{"compound": "rutile titanium dioxide", "space_group": "P42/mnm", "system": "Tc at the Ti position, M_tot = 3 μ_B at q = 0, M_tot = 2 μ_B at q = -1", "method": "DD-r²SCAN", "remark": "depends on the cell's size", "(0/-1) defect level above the top of the valence band [eV]": 3.06, "(0/-1) defect level below the bottom of the conduction band [eV]": 0.42}
{"compound": "rhombohedral LAO", "space_group": "R-3c", "system": "complex formed by F at the O position and Sr at the La position, lowest-energy structure taken separately for each charge", "method": "HSE", "remark": "not checked against measurements", "(+1/0) defect level above the top of the valence band [eV]": 0.09}
{"compound": "cadmium telluride", "system": "Ta at the Cd position, M_tot = 0 μ_B at q = +3, M_tot = 1 μ_B at q = +2", "method": "DD-r²SCAN", "(+3/+2) defect level above the top of the valence band [eV]": 0.28, "(+3/+2) defect level below the bottom of the conduction band [eV]": 1.52}
{"compound": "Cu atom adsorbed on the surface of a freestanding 1T-PtSe2 monolayer", "method": "rev-vdW-DF2", "remark": "at one charge the adatom has sunk in, nearly as a split interstitial; such values missed their lab check", "(0/-1) defect level above the top of the valence band [eV]": 1.15, "(0/-1) defect level below the bottom of the conduction band [eV]": 0.15, "(0/-1) charge transition level relative to the vacuum level [eV]": -4.71}
{"compound": "monoclinic hafnia", "space_group": "P21/c", "system": "Ni at an interstitial site, lowest-energy structure taken separately for each charge", "method": "r²SCAN", "remark": "not checked against measurements", "(+2/+1) defect level above the top of the valence band [eV]": 2.08, "pressure coefficient of the (+2/+1) charge transition level with respect to the valence band edge [meV/GPa]": 3, "d[EC − ε(+2/+1)]/dP [meV/GPa]": 3}
{"compound": "β-gallium(III) oxide", "space_group": "C2/m", "system": "complex formed by Ca at the Ga position and a Ga-site vacancy, first Ga site 4-coordinate by O, mean 1.84 Å, second Ga site 6-coordinate by O, mean 2.00 Å, spin-only moments 0 μB (charge -2) and 1 μB (charge -3), charge -2 in a higher-lying local minimum", "method": "HSE", "remark": "one charge is never the lowest (negative U); may be a broken-symmetry spin state; the pair isn't bound at some charges; an unsure charge correction", "(-2/-3) defect level above the top of the valence band [eV]": 1.67, "(-2/-3) defect level below the bottom of the conduction band [eV]": 2.54}
{"compound": "MgZnO2", "space_group": "Pmc21", "system": "Ba on Zn's site, an ordered alloy", "method": "r²SCAN with HSE06 band edges + a polaron self-interaction correction", "remark": "the host's gap may be too narrow", "(+1/0) defect level above the top of the valence band [eV]": 0.63, "(+1/0) defect level below the bottom of the conduction band [eV]": 3.23}
{"compound": "luzonite-type Ga0.75Al0.25As", "system": "Mo at the Al position, ordered phase of the alloy", "method": "HSE", "remark": "less sure for a partly filled d or f shell", "(+1/0) defect level above the top of the valence band [eV]": 0.89, "(+1/0) defect level below the bottom of the conduction band [eV]": 0.78, "(0/-1) defect level above the top of the valence band [eV]": 1.35, "(0/-1) defect level below the bottom of the conduction band [eV]": 0.32}
{"compound": "MgO", "space_group": "Fm-3m", "system": "Re on Mg's site, net spin 2 μB at charge +1 and 1 μB at charge 0", "method": "DD-r²SCAN", "(+1/0) defect level above the top of the valence band [eV]": 5.78, "(+1/0) defect level below the bottom of the conduction band [eV]": 2.84}
{"compound": "zircon-type hafnium silicate", "system": "N at the O position, spin magnetic moments of 0 and 1 μB in charge states +5 and +4, respectively, metastable in charge state +4", "method": "DD-r²SCAN", "remark": "it has rearranged away from the named sites; the same atoms are lower as another defect; an unsure charge correction", "(+5/+4) defect level above the top of the valence band [eV]": 2.54, "(+5/+4) defect level below the bottom of the conduction band [eV]": 6.05}
{"compound": "corundum (aluminum oxide)", "system": "complex formed by Mg at the Al position and an O-site vacancy, M_tot = 0 μ_B at q = +1, M_tot = 1 μ_B at q = 0", "method": "DD-r²SCAN", "(+1/0) defect level above the top of the valence band [eV]": 4.98, "(+1/0) defect level below the bottom of the conduction band [eV]": 5.17}
{"compound": "GaAlSb2", "space_group": "P-4m2", "system": "interstitial Ru, an ordered alloy", "method": "G₀W₀@r²SCAN + r²SCAN+rVV10 relaxation energies", "remark": "a lower state may be missing; spin-orbit coupling matters here, and is left out; less sure for a partly filled d or f shell; a charge may not be stable; not converged with the cell's size; not checked against measurements", "(+2/+1) defect level above the top of the valence band [eV]": 0.12}
{"compound": "monoclinic arsenic selenide", "space_group": "P21/c", "system": "Cr at an interstitial site", "method": "DD-RSH-CAM", "remark": "a lower state may be missing; less sure for a partly filled d or f shell; this method missed its lab check", "(+2/+1) defect level above the top of the valence band [eV]": 1.52, "(+2/+1) defect level below the bottom of the conduction band [eV]": 0.63}
{"compound": "Si2CN4", "space_group": "Aea2", "system": "Cu on Si's site", "method": "G₀W₀@r²SCAN + r²SCAN relaxation energies", "remark": "less sure for a partly filled d or f shell; an unsure finite-size correction; the carriers may be the host's own; a charge may not be stable; the host's gap may be too narrow; not converged with the cell's size; not checked against measurements", "(-2/-3) defect level above the top of the valence band [eV]": 5.83}
{"compound": "4H-silicon carbide", "system": "complex formed by B at the C position and Mg at the Si position, on h-site C and h-site Si, spin moment 0 μB for charge +3 and 1 μB for charge +2, metastable state at charge +2", "method": "DD-r²SCAN", "remark": "it has rearranged away from the named sites; the same atoms are lower as another defect; one charge is never the lowest (negative U)", "(+3/+2) defect level above the top of the valence band [eV]": 0.22, "(+3/+2) defect level below the bottom of the conduction band [eV]": 3.28}
{"compound": "rutile germania", "space_group": "P42/mnm", "system": "Cd at the Ge position, M_tot = 1 μ_B at q = -1, M_tot = 0 μ_B at q = -2", "method": "DD-r²SCAN", "(-1/-2) defect level above the top of the valence band [eV]": 1.88, "(-1/-2) defect level below the bottom of the conduction band [eV]": 3.12}
{"compound": "CuAu-I ordered In0.5Ga0.5As", "space_group": "P-4m2", "system": "Sb at the Ga position, M_tot = 0 μ_B at q = +2, M_tot = 1 μ_B at q = +1", "method": "r²SCAN", "remark": "this method missed its lab check", "(+2/+1) defect level above the top of the valence band [eV]": 0.25, "(+2/+1) defect level below the bottom of the conduction band [eV]": 0.05}
{"compound": "diamond (carbon)", "system": "substitutional Zn impurity, M_tot = 2 μ_B at q = 0, M_tot = 1 μ_B at q = -1", "method": "DD-r²SCAN", "remark": "the spin is unsure", "(0/-1) defect level above the top of the valence band [eV]": 2.08, "(0/-1) defect level below the bottom of the conduction band [eV]": 3.51}
{"compound": "YAG (YAG)", "system": "Li at an interstitial site", "method": "DD-RSH-CAM", "remark": "a lower state may be missing; the host's gap may be too wide; this method missed its lab check", "(+1/0) defect level above the top of the valence band [eV]": 7.32, "(+1/0) defect level below the bottom of the conduction band [eV]": 0.76}
{"compound": "rhombohedral bismuth telluride", "system": "Ag at the Bi position", "method": "r²SCAN+rVV10 with HSE06 band edges", "remark": "spin-orbit coupling matters here, and is left out; less sure for a partly filled d or f shell; this method missed its lab check", "(-1/-2) defect level above the top of the valence band [eV]": 0.05, "(-1/-2) defect level below the bottom of the conduction band [eV]": 0.79}
{"compound": "alpha-quartz SiO2", "space_group": "P3221", "system": "Zr on Si's site next to a vacancy of O, net spin 0 μB at charge 0 and 1 μB at charge -1", "method": "HISS", "remark": "this method missed its lab check", "(0/-1) defect level above the top of the valence band [eV]": 7.49, "(0/-1) defect level below the bottom of the conduction band [eV]": 1.48}
{"compound": "cubic yttria", "space_group": "Ia-3", "system": "complex formed by Ge at the Y position and a native O interstitial, lowest-energy structure taken separately for each charge", "method": "HSE", "remark": "not checked against measurements", "(+2/+1) defect level above the top of the valence band [eV]": 0.67, "pressure coefficient of the (+2/+1) charge transition level with respect to the valence band edge [meV/GPa]": -16, "d[EC − ε(+2/+1)]/dP [meV/GPa]": 45}
{"compound": "gallium arsenide", "system": "complex formed by Te at the As position and a Ga-site vacancy, lowest-energy structure taken separately for each charge", "method": "DD-r²SCAN", "(-1/-2) defect level above the top of the valence band [eV]": 0.52, "pressure coefficient of the (-1/-2) charge transition level with respect to the valence band edge [meV/GPa]": -7, "d[EC − ε(-1/-2)]/dP [meV/GPa]": 121}
{"compound": "wurtzite beryllium oxide", "space_group": "P63mc", "system": "Be-site vacancy, M_tot = 3 μ_B at q = +1, M_tot = 2 μ_B at q = 0", "method": "HSE", "(+1/0) defect level above the top of the valence band [eV]": 1.19, "(+1/0) defect level below the bottom of the conduction band [eV]": 8.37}